DFT results

Compound, Space group, System, Theory, Result, measured
Cr₂FeLi₃O₆, C2/m, -, LDA+U, spin-spiral rotation angle per unit length (generalized Bloch theorem) 0 ° per nm, -
C₁₄S₄F₈, P2₁/c, -, r2SCAN+D4, E_latt 134.8 kJ mol⁻¹, -
ordered Hf₀.₈Ti₀.₂C, R3̄m, -, r²SCAN, modulus of rigidity 191 GPa; elastic modulus 455 GPa, -
Cr₈O₂₁, P1̄, -, HSE06, heat of formation -1.5 eV per atom, formation enthalpy -4677.7 kJ/mol (298 K)
(101̄1) HP-Bi₂O₃ surface, -, -, r2SCAN+rVV10, surface energy σ 0.6 J m-2, -
ordered Mg₀.₅Cd₀.₅Te₀.₇₅Se₀.₂₅, C2, -, r2SCAN+rVV10, density ρ 4.75 g cm⁻³; decomposition energy ΔE_d (compound minus competing phases) 42 meV per atom; energy of cohesion 2.91 eV per atom, -
RhAs₂, P2₁/c, -, r²SCAN, heat of formation -0.6 eV per atom, -
Hf₃YN₄, P6₃/mmc, -, the RPA on the bulk modulus (on r2SCAN's orbitals), bulk modulus K calculated within the RPA 252 GPa, -
HfTe₅, Cmcm, -, HSE06 with spin-orbit coupling, HSE06 band gap reduction due to spin-orbit coupling 0.00 eV; non-SOC HSE06 bandgap 0.00 eV, -
(131) Zn₂Ni₃Ca surface, Cmmm, nonmagnetic calculation, r²SCAN, surface energy σ 1.5 J m-2, -
Hf5CoSn3, P63/mcm, -, r²SCAN, heat of formation -0.4 eV per atom, -
LaNiAs2, I-4m2, -, r2SCAN+rVV10, cell volume per atom 20 Å³ per atom, -
ordered Hg₀.₂Cd₀.₈S, R3m, -, r²SCAN, computed bandgap 0.9 eV, -
In₃NbTi₄, I4/mmm, -, r²SCAN, cell volume per atom 18 Å³ per atom, -
kyanite (Al₂SiO₅), -, -, G0W0 with the Bethe-Salpeter equation (from r2SCAN), lowest G₀W₀-BSE excitation energy at Q = 0 8.81 eV; computed binding energy of the exciton associated with the optical gap 0.65 eV, -
LiSbTeO₆, R3, -, r²SCAN, density ρ 5.92 g cm⁻³; decomposition energy ΔE_d (compound minus competing phases) 14 meV per atom; energy of cohesion 4.04 eV per atom, -
Ta2Al4C5, R-3m, -, r²SCAN, net magnetic moment μ 0.0 μB per atom, -
Li₆Si₂O₇, P4̄2₁m, -, r²SCAN, density ρ 2.44 g cm⁻³; decomposition energy ΔE_d (compound minus competing phases) 16 meV per atom; energy of cohesion 5.19 eV per atom, -
In₃BiTe₂, I4/mmm, -, vdW-DF-cx, heat of formation -0.2 eV per atom, -
Ti5GaSb3, P63/mcm, -, r²SCAN, cell volume per atom 18 Å³ per atom, -
V₄RbO₈, C2/m, start: HSE06, DFT (HSE06), HSE06 starting-point band gap for G0W0 1.42 eV, -
Mg3(BO3)(OH)2F, Pm, -, derived from the RPA on the volume (on r2SCAN's orbitals), density calculated in the random-phase approximation 2.845 g cm⁻³, -
(001) TiNiKS₃ surface, P2₁/m, -, r²SCAN, surface energy σ 0.3 J m-2, -
Ag₂Sr₂O₅, Pna2₁, -, r2SCAN+U+rVV10, density ρ 5.62 g cm⁻³; decomposition energy ΔE_d (compound minus competing phases) 46 meV per atom, -